WSiGe in Pmmn
functional: DFT-r2SCAN
lattice parameter a: 3.265 Å
cell length b: 7.984 Å
lattice constant c: 6.557 Å

W2MoN3 in R32
functional: DFT-PBEsol
lattice parameter a: 4.931 Å
lattice constant c: 8.581 Å